DFT results

MACE-MPA-0 (machine-learned potential) run on AlGaNi₄Sn₂ [Pmmm, no. 47] finished: E_f = -0.20 eV per atom
PBEsol run on NbNi₂Si₂ [I4/mmm, no. 139] finished: atomic volume = 12.7 Å³ per atom
r2SCAN run on K₅PS [P4/mmm, no. 123] finished: atomic volume = 32.1 Å³ per atom
HSE06 run on VTiGe [P-62m] finished: calculated band gap = 0.00 eV
PBEsol run on O₉Sr₃Ti₂Zr [P3̄m1, no. 164] finished: elastic constant C33 = 291.1 GPa, elastic constant C44 = 115.6 GPa, Poisson's ratio (Voigt–Reuss–Hill average) = 0.252, polycrystalline longitudinal sound velocity = 7.747 km s⁻¹, polycrystalline shear wave velocity = 4.462 km s⁻¹, θ_D from elastic constants = 635.5 K
mBEEF run on Ag₂SnTe₃ [Imm2, no. 44] (remark: doubtful: it includes the strain energy of another functional's geometry) finished: E_f = -0.21 eV per atom
PET-MAD-S 1.6 (machine-learned potential) run on P₃Se₂TeY₆ [C2/m, no. 12] (remark: without LO-TO splitting) finished: highest optical phonon frequency at Γ = 314 1/cm
PBEsol run on As₂Ga₃InSb₂ [Amm2, no. 38], at 4 gigapascals finished: min. optical phonon freq. at Γ (imag. as negative) = 29.29 1/cm
vdW-DF run on CGaTa₂ [R3̄m, no. 166] finished: calculated band gap = 0.00 eV
LDA run on As₃In₂Na₆P [Cm, no. 8] finished: reciprocal of the direction-averaged inverse hole effective mass = 0.174 m_0
r2SCAN+rVV10 run on Ag₃LiRu₂Sc₆ [I4mm, no. 107] finished: mean density of states in a window of roughly ±0.4 eV centred on E_F = 0.668 states/eV per atom, mixing energy relative to Sc₃RuAg₂ and Sc₃RuLi₂ in the P4/mmm structure = -14.86 meV/atom
HSE06 run on BiInS₄Zn [Imma, no. 74] finished: calculated band gap = 1.26 eV